First-principles data

[DFT-r2SCAN] La4Sc [I4/mmm]: cell volume per atom = 34.4 Å3/atom
[mBJ] As2 Bi1 Ga4 P1 [P4̄2m]: electron effective mass = 0.06 m₀